| crystal | space group | case | method | remark | result |
|---|---|---|---|---|---|
| orthorhombic BaSrCaSnO | Pmm2, #25 | 2/2 SL | MACE-MPA-0+D3(BJ) (machine-learned potential) | - | cell volume per atom 27.2 A^3/atom |
| rhombohedral AgInSeTe | R3m, #160 | - | LDA | - | density of electronic states g(E) within roughly 0.4 eV on either side of the Fermi level 0.293 states/eV per atom |
| monoclinic SrY$_{2}$Se$_{2}$S$_{2}$ | P2/m, #10 | 1/1 SL | HSE06 | - | mass per unit volume 4.009 g/cm^3; mean NN distance 2.792 Å; a-axis length 6.879 Å; cell length b 4.122 Å; length of lattice vector c 7.349 Å; conventional unit-cell parameter β 104.3 degrees |
| cubic Lu$_{3}$InC | Pm$\bar{3}$m, #221 | - | MACE-MPA-0 (machine-learned potential) | - | cell volume per atom 22.0 A^3/atom |
| orthorhombic HfZrRh$_{2}$Pd$_{2}$Ag$_{2}$ | Pmmm, #47 | 1/1 SL | PBEsol | - | cell volume per atom 15.8 A^3/atom |
| Nb4C3 | R-3m | - | r2SCAN+SOC | - | calculated band gap E$_{g}$ 0.00 eV |
| LaScPd2InGa | P2/m | 1 + 1 superlattice | vdW-DF2 | - | density of electronic states g(E) within roughly 0.4 eV on either side of the Fermi level 0.761 states/eV per atom |
| orthorhombic WCo$_{5}$ | Cmmm, #65 | - | SevenNet-0 (machine-learned potential) | - | formation energy from the elements -0.10 eV/atom |
| trigonal Li$_{2}$TaNbO$_{4}$ | P$\bar{3}$m1, #164 | 2/2 SL | TASK | - | hole eff. mass (directional harmonic avg.) 0.834 mₑ |
| MgSnSi$_{2}$O$_{6}$ | - | 2D sheet, two monolayers in the same orientation, tin above magnesium | r2SCAN+D3(BJ) | doubtful | EA 0.58 eV |
| tetragonal CeSeCl | P4/nmm, #129 | - | PBEsol+U | - | density of electronic states g(E) within roughly 0.4 eV on either side of the Fermi level 0.925 states/eV per atom; degree of spin polarisation around E$_{F}$ 98.31 %; maximum local spin moment 0.965 Bohr magnetons |
| rhombohedral MoO$_{2}$ | R3m, #160 | - | r2SCAN+rVV10 | - | calculated band gap E$_{g}$ 0.67 eV |